cubic magnesium germanide by GGA-PBE -> theoretical band gap E_g 0.16 eV; vs measured: band gap = 0.57 eV (0 K, indirect)
Mg3ZnO4 (Cmmm), neutral Zn vacancy, 32-atom cell, from the pure elements by vdW-DF-cx (remark: doubtful: it includes the strain energy of another functional's geometry) -> E_form 5.73 eV
In₄GaSbAs₄ (#44) by rSCAN (remark: doubtful: it includes the strain energy of another functional's geometry) -> ΔE_mix vs. Imm2 In₄GaSb₅ and Imm2 In₄GaAs₅ 2.364 meV/atom
ordered W₀.₇₅Mo₀.₂₅S₂ (#8), atomically thin sheet, 2 ML by PBE+D3(BJ) -> avg. NN distance r_NN 2.406 Å, out-of-plane distance between the outermost atoms 9.202 Å, average layer spacing d_avg 6.056 Å
Ga2PSb (R3m), (11-20) surface, 4.1 Å film by GGA-PBE -> theoretical minimum direct energy gap 1.610 eV
Au₄In₃Sn (#25), silver replacing gold (AgAu) (next to 2 Au, 3 In and 4 Sn), x_Ag = 12.5% by PW91 -> mean density of states in a window of roughly ±0.4 eV centred on E_F 0.332 states/eV per atom
rock-salt ScSb (Fm-3m), (110) surface, 10.2 Å film by LDA -> mean density of states in a window of roughly ±0.2 eV centred on E_F 0.380 states/eV per atom
Cs₂NF(100) surface (#44), thickness t = 3.7 Å by r²SCAN (remark: doubtful: it includes the strain energy of another functional's geometry) -> γ_surf 0.09 J/m2
marcasite-type iron diphosphide(010) surface (#58), thickness t = 11.3 Å by r²SCAN (remark: doubtful) -> avg. NN distance r_NN 2.201 Å, vertical distance between the film's topmost and bottommost nuclei 10.03 Å, shortest interatomic contact 2.131 Å
InAl2P2As (P3m1) by LDA -> electron effective mass 0.34 m_0
Be3CdS3Se (R3m), (11-20) surface, 3.6 Å film by r²SCAN -> γ_surf 0.20 J/m2
RuNiSi₄ (#123) by GGA-PBE -> compression modulus 156 GPa
LiH₂N (#5), cadmium replacing lithium (CdLi) (4-fold site), sublattice concentration 1/8 by GGA-PBEsol -> lattice parameter along the a axis 7.383 Å, lattice parameter c 5.338 Å, average nearest-neighbor distance at the 4-coordinate dopant site 2.299 Å, volumetric strain based on volume per atom 17.44 %
WSeTe (P63mc), sheet, 3 layers by HSE06@PBE (remark: doubtful: the step to a band edge, which was taken from another method's bands, may not hold here) -> theoretical minimum direct energy gap 0.882 eV
PbC2O4 (P-1), sheet, 1 layer by rev-vdW-DF2 -> EA 3.07 eV
Hf3Co2Ge3 (Cmcm), (001) surface, 19.7 Å film by GGA-PBE (remark: doubtful: it includes the strain energy of another functional's geometry) -> γ_surf 1.58 J/m2
Sb₂SeTe₂ (#160), atomically thin sheet, 2 ML by PBE+D3(BJ) -> avg. NN distance r_NN 2.946 Å, out-of-plane distance between the outermost atoms 17.04 Å, average layer spacing d_avg 9.784 Å
Hf₂ZrTiN₄ (#12) by r²SCAN -> lattice parameter along the a axis 10.50 Å, b-axis length 3.174 Å, lattice parameter c 5.496 Å
Zr2BC2 (Fmmm) by GGA-PBEsol -> mean density of states in a window of roughly ±0.4 eV centred on E_F 0.317 states/eV per atom
α-tin monoxide (#129), atomically thin sheet, 1-layer-thick film by optB86b-vdW -> VBM depth below vacuum 5.58 eV; vs measured: SnO (P4/nmm): ionisation energy = 4.65 eV (film, p-type, measured in air, photoelectron spectroscopy in air)
HfZrCN (#160), titanium replacing hafnium (TiHf), sublattice concentration 1/7 by GGA-PBE -> mean density of states in a window of roughly ±0.4 eV centred on E_F 0.255 states/eV per atom
CoTi, (110) film, about 12 Å thick, with Al for the outermost Ti by GGA-PBEsol -> net magnetization 0.04 Bohr magnetons per atom
Ga₃Al₃P₅As (#25), silicon replacing phosphorus (SiP) (site 1 of 3), sublattice concentration 1/10 by HSE06+D3(BJ) (remark: doubtful) -> net magnetic moment of the simulation cell (spin only) 0.000 μ_B, maximum atom-resolved spin moment 0.000 μ_B
Ti₄NbN₅ (#166), neutral titanium-on-niobium antisite (TiNb), 40-atom cell, μ_i = μ_i(pure element) by r²SCAN (remark: doubtful: it includes the strain energy of another functional's geometry) -> E_form -1.64 eV